formula	space group	case	method	remark	result
gas-phase dissociative ionization e⁻ + ZnH(SMe) → ZnH⁺ + SMe + 2 e⁻	-	-	r2SCAN-D4//ωB97X-D3(BJ)	not checked against measurements	thermochemical reaction threshold ΔE(0 K) 11.37 eV
amorphous SiO2 with 4.1 Si-CH3 groups/nm²	-	reaction Mo(CO)6 → Mo(CO)5* + CO, 1.45 nm² cell	r2SCAN+rVV10	not checked against measurements; may include the release of crowding strain; one patch of a glass that a learned potential made; the slab may have a lower form	reaction energy before product desorption, relative to the separated reactants 0.52 eV; reaction energy from the separated reactants to the separated products 0.71 eV; energy cost of desorbing the volatile by-product 0.19 eV
shorted SrRuO3(001)/PbTiO3(001)/SrRuO3(001) MFM stack (tetragonal P4mm ferroelectric, RuO2 electrode termination)	-	17 cation planes thick, ending in PbO, cubic perovskite SrRuO3 strained to fit the film, abrupt single-domain model, with Ba in place of all the outermost cations at its top interface	PBEsol on r2SCAN+rVV10 geometries	not checked against measurements; carriers spilled into the film in r2SCAN+rVV10, so barriers and fields reflect a pinned band edge, not the interface; sensitive to spin; a band edge is near the Fermi level in r2SCAN+rVV10, so carriers may spill into the film; such voltages were far off in lab checks, mostly with the wrong sign	built-in potential difference at zero D field (electron SBH, top minus bottom) -0.04 V
α-Al2O3 (surface orientation (0001), no adsorbates)	-	ordered monolayer of C6H6O (R-OH → RO* + H*, R = phenyl, H* on a surface anion), 2.56 molecules per nm², 1 per cell	rev-vdW-DF2	this kind of calculation missed its lab check; such tilts were far too large	chain tilt θ_t away from the perpendicular to the surface 73 deg
Pb-doped polar orthorhombic HfO2 (Pca2₁) with Pb on 9.38% of cation sites and charge-compensating vacancies on 4.69% of O sites	-	stress-free, one quasi-random Hf29Pb3O61 cell, uniform polarization reversal with oxygen crossing the cation planes, through Pbcm	PBEsol	not checked against measurements	ferroelectric switching barrier 127.2 meV per formula unit; ΔE between final and initial polarization states, E_final − E_initial, with dopants kept on their original sites 0.9 meV per formula unit; spontaneous polarisation along c, taken as half the switched charge 62.9 μC/cm2
the gas-phase reaction TaHF4 → TaF3 + HF	-	-	transition-state theory on CCSD(T)//PBE0-D3(BJ)	not checked against measurements; the saddle lies below the separated products	decadic logarithm of k∞ in s⁻¹ at a temperature of 200 °C -16.3; decadic logarithm of k∞ in s⁻¹ at a temperature of 300 °C -11.0; decadic logarithm of k∞ in s⁻¹ at a temperature of 400 °C -7.3
wurtzite AlN	P63mc	Y on Al's site next to a vacancy of Al, in its lowest form at each charge	DD-r2SCAN	not checked against measurements	relaxation volume ΔV_rel of the -3 charge state, Fermi energy at the valence band edge 17.2 Å^3; ΔV_rel (q = -3, E_F = E_C) -3.9 Å^3; gradient of formation energy against tensile biaxial strain, (001) plane, charge -3, p-type limit (E_F at VBM) -927 meV/%; strain derivative of the defect formation energy for uniaxial stress along [100] (tensile strain positive), charge state -3, E_F at the VBM, minimum over defect orientations -346 meV/%; maximum strain derivative of the defect formation energy over orientations, uniaxial tension along [100], charge state -3, Fermi level at the VBM -322 meV/%
the transition state of the gas-phase protolysis TiBr4 + (CH3)2NNH2 → Ti(CH3N(CH3)NH)Br3 + HBr	-	singlet path	ωB97X-D3(BJ)	-	breaking Ti–Br bond length 3.72 Å; MBO of the breaking Ti–Br bond 0.11; breaking H–N bond length 1.16 Å; MBO of the breaking H–N bond 0.56; bond-forming Ti···N distance 2.01 Å; Mayer bond order of the incipient Ti···N bond 1.18
α-Si3N4	P31c	Li on Si's site, on the 6c site with 4 N neighbours at a mean 1.74 Å	DD-RSH-CAM	this charge state isn't settled	minimum Li–N interatomic distance in charge state -3 1.89 Å; displacement of Li from the lattice site in charge state -3 0.05 Å
gaseous Pt(C5Me5)2	-	-	ωB97M-V//PBE0-D3(BJ)	-	ground-state 2S+1 1
Al(N(CH3)2) adsorbed on Al/Ni-terminated NiAl(110)	-	-	rev-vdW-DF2	this method missed its lab check	formation energy referenced to solid Al and gas-phase CH4, NH3 and H2 0.65 eV
yttrium–gold neutral-atom pair in isolation	-	lowest electronic state found, spin-unrestricted	scalar-relativistic CCSD(T)	unlike r2SCAN's	net number of unpaired electrons at 0.4 Å 0.00
4H-SiC	P63mc	N migration by the interstitial mechanism, path: the lowest for long-range travel within one plane, charge -1	PBEsol	not checked against measurements	activation energy for migration 2.41 eV
low-density amorphous InGaZnO4 (5.53 g/cm³) with an O vacancy	-	168-atom sample no. 4	DD-PBE0	a learned potential made the glass; not checked against measurements; corrected for the glass's own relaxation	CTL (+2/0) depth from the CBM, most stable site at each charge 0.65 eV
tetragonal P42/nmc phase of ZrO2 with Al (6.25% of cation sites) and Y (6.25% of cation sites), charge-balanced by vacancies on 3.12% of the O sublattice	-	stress-free, one quasi-random Zr28Al2Y2O62 cell	HSE06 on r2SCAN+rVV10 geometries	not checked against measurements	calculated E_g (counting any defect levels) 5.49 eV
adatom-bearing Cu(111)	-	added Cu atom (originally bonded to 3 Cu) carrying 1 Cl and 1 NH3, 1.37 nm² cell	r2SCAN+rVV10	a state may be metastable	Bader net atomic charge (NAC) of Cu 0.41 e; total Bader charge on the ligands -0.47 e; outward displacement of the Cu atom 0.05 Å; bond length from the Cu atom to its nearest bonded surface atom 2.40 Å; no. of Cu-surface bonds left 3